FeCrO4F (space group C2/c)
functional: r2SCAN+U
shear elastic modulus: 34.0 GPa
Young's modulus: 81.0 GPa
transverse contraction ratio: 0.19
crystal density: 3.43 g/cm3
bulk modulus under hydrostatic loading: 29.1 GPa
universal anisotropy: 3.4

Ni3As (space group I-4)
functional: DFT-r2SCAN
ε″ (interband, 3 eV): 11
ε″ (interband, 5 eV): 6.9

KSn(SO4)F (space group P-1)
functional: DFT-r2SCAN
average atomic basin volume of potassium from Bader analysis: 19.6 Å^3
average atomic basin volume of tin from Bader analysis: 24.4 Å^3
average atomic basin volume of sulfur from Bader analysis: 3.6 Å^3
average atomic basin volume of oxygen from Bader analysis: 17.1 Å^3
average atomic basin volume of fluorine from Bader analysis: 15.9 Å^3

MgIn2VF6 (space group Fm-3m)
functional: r2SCAN+U shifted to the HSE06 gap
direct-transition absorption coefficient α(589 nm): 0.00 per μm
ideal PCE at 0.5 μm absorber thickness (direct transitions only): 1.5 %

YbAuZn (space group Pnma)
functional: DFT-r2SCAN
shear elastic modulus: 20.5 GPa
Young's modulus: 56.4 GPa
transverse contraction ratio: 0.38
crystal density: 11.8 g/cm3
bulk modulus under hydrostatic loading: 75.6 GPa
universal anisotropy: 0.87

Sr2BiAlS5 (space group Cmc2_1)
functional: DFT-r2SCAN
effective hole mass parallel to a: 0.74 m0
hole effective mass along c: 1.1 m0
m_h* (∥ b): 3.6 m0

Ca5Mn8O13 (space group R3m)
functional: r2SCAN+U
K/G: 2.09
compressional wave velocity: 7.17 km/s
shear-wave speed c_s: 3.87 km/s
average speed of sound: 4.32 km/s
T_Debye: 563 K
κ_L,min: 1.6 W m-1 K-1

Y2ScTe4 (space group C2/m)
functional: r2SCAN+rVV10
volume scaling exponent of the magnetic moment: 6.20
bulk modulus under hydrostatic loading: 43.0 GPa

Sr2Zn5Ge (space group Cmcm)
functional: DFT-r2SCAN
Sr 4d projected DOS at the Fermi level (states/eV per Sr atom): 0.85
Zn 3d projected DOS at the Fermi level (states/eV per Zn atom): 0.009
Ge 4s projected DOS at the Fermi level (states/eV per Ge atom): 0.027
Ge 4p projected DOS at the Fermi level (states/eV per Ge atom): 0.67

SrY3Fe4O12 (space group Pm)
functional: r2SCAN+U
average partial charge on strontium by Bader partitioning: 1.60 e
average partial charge on yttrium by Bader partitioning: 2.25 e
average partial charge on iron by Bader partitioning: 1.90 e
average partial charge on oxygen by Bader partitioning: -1.33 e

PX-phase PbTiO3
functional: DFT-r2SCAN
second-order elastic constant C16: -2.7 GPa

Sc5Rh2Al4 (space group Pbam)
functional: DFT-r2SCAN
average partial charge on scandium by Bader partitioning: 1.43 e
average partial charge on rhodium by Bader partitioning: -2.23 e
average partial charge on aluminum by Bader partitioning: -0.68 e

VW2Cr (space group P4/mmm)
functional: DFT-r2SCAN
resistivity × MFP, worst axis: 10.4 ×10⁻¹⁶ Ω m²

Cs3LaPu2S6 (space group C2/m)
functional: r2SCAN+rVV10
volume per atom: 30.9 Å³/atom

LiCdScBr6 (space group P-31c)
functional: DFT-HSE06
calculated smallest direct band-gap energy E_g,dir: 4.13 eV
calculated E_g^SOC: 4.01 eV
calculated lowest direct energy gap with spin–orbit effects: 4.01 eV

KO4H4F (space group Pbca)
functional: DFT-r2SCAN
r²SCAN energy gap without spin-orbit interaction: 5.24 eV